First-principles data

[rev-vdW-DF2] W(CH3)6 on the (110) surface of tungsten: ΔZPVE on adsorption = -0.07 eV, net atoms-in-molecules (AIM) charge of the adsorbate = -0.12 e, work-function difference between the surface with and without the adsorbate, one adsorbate per 1.14 nm² = -1.09 eV, highest unscaled harmonic adsorbate frequency ω_max = 3027 cm^-1
[r²SCAN+rVV10] am-Al2O3 with 7.2 F per nm² of surface, reaction Al* + F* + C2H6(g) → Al(C2H5)* + HF(g) at a top Al atom (originally bonded to 2 O and 2 F), simulation cell with a 1.11 nm² cross-section parallel to the surface (remark: not checked against measurements; one patch of a glass that a learned potential made; the surface is metastable, as it has a lower form): reaction energy for uptake of the ligand = 1.97 eV
[r²SCAN+rVV10] OH/H-terminated Si(100)-(2×1) (one of each per dimer, all OH on the same side of the dimer row), band of the Hf-Cl stretch of Cl bonded to Hf (2 modes per cell) at the reacting site after the step O-H* + HfCl4 → O-HfCl3* + HCl, cell covering 1.2 square nanometres (remark: the product may have lower forms): mean internuclear distance r of the bonds taking part in the stretch = 2.345 angstrom, interatomic force constant along the bond axis, from the Cartesian Hessian = 13.1 eV/Å², relative weight of the specified vibration in the band = 79 %
[r²SCAN ΔSCF on r²SCAN+rVV10 geometries] bare (111)-oriented rhodium surface, surface Rh atom (bonded to H and 9 Rh, and to C of the adsorbate; level with the adsorbate-free surface's top heavy atom) beside intact adsorbed MgCp2, adsorption density 1.01 nm⁻² (remark: its lab check passed, but had no case like this; partly dissociated, with a bond stretched by over 18%; at best metastable, as a reacted form is lower): Fermi-referenced Rh 3d5/2 XPS binding energy calibrated to a single measured peak = 306.94 eV, binding energy offset of the rhodium 3d5/2 photoemission peak from the substrate's own peak = -0.28 eV, Rh 3d5/2 CLS in the initial-state approximation, relative to the substrate peak = -0.37 eV, final-state contribution to the Rh 3d5/2 core-level shift relative to the substrate peak = 0.09 eV
[LC-ωPBE-D3(BJ)/SMD//B3LYP-D4] splitting of Sn(OH)3-OSn(OH)3 (model cluster for SnO2) at its Sn–O bond by aqueous HF with two etchant molecules taking part, 1 M pre-complexed etchant, +3 explicit H2O, new metal-ligand bond forms first (remark: this method missed its lab check; the change with temperature is unreliable; the metal has fewer neighbors than in many solids, so may react far more easily than its film; the metal may hold too few waters; ωB97M-V's barriers on metals are below measured ones; forms with a further bridge, which can be much lower, were left out): log10 of the pseudo-first-order Eyring rate constant per bond in s⁻¹ at 80 °C and 1 mol/L preassociated etchant = 2.6
[HSE06-D3//r²SCAN+rVV10] SiMe3(NMe2) adsorbed on amorphous SiO2 with 4.1 Si-CH3 per nm², undissociated, 0.69 molecules/nm² (remark: not checked against measurements; one small patch, and a learned potential made the glass): ΔE_ads (negative means binding) = -0.72 eV
[LDA] AbC/AcB structure of antiparallel (AP) bilayer HfS2, stacking written from the bottom layer up, anion sites capitalized, field D/ε0 applied normal to the layers, positive toward the top, no relaxation in the field, top vacuum referenced to bottom vacuum after subtracting the applied potential ramp (remark: not checked against measurements): potential step at an applied field of -2 V/nm = -1837.2 mV, potential step at an applied field of -1 V/nm = -883.5 mV, potential step at an applied field of -0.4 V/nm = -311.3 mV, potential step at an applied field of 0 V/nm = 70.1 mV, potential step at an applied field of 0.4 V/nm = 451.7 mV, potential step at an applied field of 1 V/nm = 1024.0 mV
[harmonic transition-state theory on rev-vdW-DF2] AlH(CH3)I(ads) → Al(CH3)I(ads) + H(ads) on Al-terminated θ-phase CuAl2(001) (remark: this method missed its lab check on barriers): base-10 logarithm of the forward reaction rate constant in s⁻¹ at 200 °C = 8.4, base-10 logarithm of the forward reaction rate constant in s⁻¹ at 300 °C = 9.2, base-10 logarithm of the forward reaction rate constant in s⁻¹ at 400 °C = 9.8, log10 of the reverse rate constant in s⁻¹ at 300 °C, per site at unit coverages = 10.7, log10 of the reaction probability per gas-surface collision at 300 °C = 0.0
[r²SCAN-D4//ωB97X-D3(BJ)] gas-phase dissociative ionization e⁻ + Si(nBu)F2 → SiF2⁺ + nBu + 2 e⁻ (remark: not checked against measurements): reaction threshold energy from thermochemistry at 0 K = 12.22 eV
[LAK on r²SCAN geometries] amorphous InGaZnO_x (In/Ga/Zn molar ratio 3/1/1), In atom (neighbours O at 2.06, 2.11, 2.14, 2.16 and 2.20 Å; nearest metal In at 3.20 Å; 4.74 Å from the defect) at an O vacancy (charge +1; the missing O was bonded to 3 In and 1 Ga; nearest metals In at 1.9 Å, Ga at 2.0 Å, In at 2.7 Å, In at 2.7 Å and In at 3.6 Å) (remark: not checked against measurements; a learned potential made the glass; the isotropic part lacks core polarization; this form is never the stable one in HSE06): ¹¹⁵In isotropic hyperfine coupling constant = 74.2 MHz, ¹¹⁵In hyperfine interaction along the principal axis of weakest coupling = 71.5 MHz, ¹¹⁵In hyperfine interaction along the principal axis of second-strongest coupling = 72.1 MHz, strongest principal hyperfine coupling to the indium-115 nucleus = 79.0 MHz
[HSE06] α-quartz GeO2 (P3121), N on O's site, in its lowest form at each charge (remark: not checked against measurements): (-/0) defect level above the top of the valence band = 3.53 eV, shift per unit pressure of the (0/-1) defect level measured from the valence band edge, E_T − E_V = 1 meV/GPa, pressure coefficient of the (0/-1) transition level relative to the conduction band, as depth below the CBM = 55 meV/GPa
[DD-PBE0 + transition-state theory with r²SCAN prefactors] an O vacancy in amorphous In-Ga-Zn oxide (In:Ga:Zn = 2:1:1), 171-atom sample no. 2 (remark: a learned potential made the glass; not checked against measurements; corrected for the glass's own relaxation): E_a of defect diffusion in charge state +2, 100–400 °C = 1.00 eV, log10 of the pre-exponential factor of the diffusion coefficient in cm²/s, q = +2, from 100 to 400 °C = -2.2
[ωB97M-V//r²SCAN+rVV10] otherwise hydrogen-covered AlN(0001) surface, reaction Al(CH3)3(g) + NH2* → NH(Al(CH3)2)* + CH4(g) (exchange with a surface group; the two bonds swap partners) at a surface Al atom, 0.75 ML H coverage, H on an adjacent Al, 1.00 nm² surface cell (remark: not checked against measurements; the surface rearranged as it relaxed): net reaction energy including product desorption, from separated reactants to separated products = -1.68 eV
[PBEsol] rock salt Ga0.75Sc0.25N whose anion sites are 12.5% O and whose cation sites are 4.17% vacant, the vacancies compensating the O, zero stress, one Ga34Sc12N42O6 special quasirandom structure (SQS) (remark: the same calculation in r2SCAN+rVV10 missed its lab check): E − E_wz = 365.5 meV per formula unit
[HSE06] hexagonal BN, H–H complex (H_i–H_i), at the measured lattice, charge -1, spin 1/2, about C2h symmetry, nucleus: B with 1 H at 1.41 Å and 3 N at 1.49 to 1.50 Å, 1.41 Å from the atom with the most spin, mean of 2 alike (remark: this charge is never the stable one; in a test radical the isotropic part was over 25% off the all-electron value): isotropic ¹¹B hyperfine coupling constant = 49.9 MHz, ¹¹B anisotropic hyperfine constant b (A∥ = a + 2b) = 17.0 MHz
[RPBE//rev-vdW-DF2] CH3C(a) → CH3(a) + C(a) on IrSi(011) (Si termination, b < a < c) (remark: not checked against measurements): reaction energy for separately adsorbed reactants and products = 0.50 eV
[PBEsol on HSE06 geometries] HfO2/nitrided-SiO2 gate stack on Si(001), model's 4 O atoms bonded to two Si and one Hf in the amorphous SiO2 on the channel's upper face in a stack (remark: atoms' shifts narrowly missed their lab check; one small model of the interface): mean ΔE_B(O 1s) (initial state, relative to mean E_B inside amorphous SiO2 on the channel top surface) = 0.92 eV, minimum initial-state O 1s core-level shift relative to the mean binding energy inside the amorphous SiO2 on the top surface of the channel = 0.44 eV, highest O 1s binding energy shift neglecting final-state effects, measured from the average line inside the amorphous SiO2 atop the channel = 1.45 eV
[r²SCAN with semicore states] low-density amorphous InGaZnO4 (5.53 g/cm³), Zn atom (bonded to 4 O at 1.92 to 2.03 Å), pristine, quenched model 3 (remark: such values missed their lab check; a learned potential made the glass; the sign means little, as η is near 1): QCC C_Q for Zn-67 = 14.1 MHz
[optB88-vdW//rev-vdW-DF2] Al(C2H5)2Cl adsorbed on Al/Ni-terminated NiAl(110) (remark: the same calculation in rev-vdW-DF2 missed its lab check on binding energies): harmonic-oscillator adsorption free energy at 10 Pa, 200 °C = -0.07 eV, harmonic-oscillator adsorption free energy at 10 Pa, 300 °C = 0.20 eV, harmonic-oscillator adsorption free energy at 10 Pa, 400 °C = 0.47 eV
[ωB97M-V//r²SCAN+rVV10] bare (10-10) surface of wurtzite ZnO, reaction Zn* + 2 HCl(g) + N2H4(g) → Zn vacancy holding 2 H + ZnCl2(N2H4)(g) at a top Zn atom (originally bonded to 3 O), simulation cell with a 1.34 nm² cross-section parallel to the surface (remark: not checked against measurements): energy of the overall reaction per atom removed = -2.24 eV
[r²SCAN-D4//ωB97X-D3(BJ)] the gas-phase ion-pair formation e⁻ + GeHMeCl2 → GeMeCl2⁺ + H⁻ + e⁻ (remark: not checked against measurements): reaction threshold energy from thermochemistry at 0 K = 10.33 eV
[r2SCAN] m-HfO2, N–N complex (N_i–N_i), q = 0, point group C1: length of the defect's N-N bond = 1.127 angstrom, total magnetic moment (spin contribution) = 0 μB
[rev-vdW-DF2//r²SCAN+rVV10] Si0.5Ge0.5(100) surface with OH on the Si atom and H on the Ge atom of every dimer, on alternating sides of the dimer row, etch step (*Ge)(*GeH)(*Si)Si(OH) + HF(g) → (*Ge)(*GeH)SiF(OH) + *SiH (HF breaking the Si-Si back bond), scission of the 2.36 Å bond at the Si center initially coordinated by one O (1.66 Å), one Si (2.36 Å) and two Ge (2.40, 2.47 Å), 1.22 nm² cell (remark: not checked against measurements; one random arrangement of the alloy): energy of adsorption before reaction (negative = favourable) = -0.69 eV, energy of the product state with respect to the non-interacting reactants = -0.91 eV
[ωB97M-V//ωB97X-D3(BJ)] gas-phase dissociation CoCp2⁺ → CoCp + Cp⁺ (remark: not checked against measurements; the double hybrid and the other functionals disagree): fragmentation energy at 0 K = 6.26 eV